At the r2SCAN+rVV10 level, a free-standing (-201) film of 2 cation layers cut from θ (C2/m) Al2O3 (indexed on a 11.8 × 2.9 × 5.6 Å cell, bare) (remark: not checked against measurements; the film left that phase as it relaxed, and what it became depends on the search) shows an excess stress per surface in the direction of the 2.90 Å cell edge (positive values tensile) of 1.44 N/m, a surface excess stress per side of the slab, at right angles to the 2.90 Å cell axis (negative if compressive) of -0.99 N/m and an excess shear stress abs(σ12) per slab surface (axis 1 along the 2.90 Å lattice vector) of 0.00 N/m.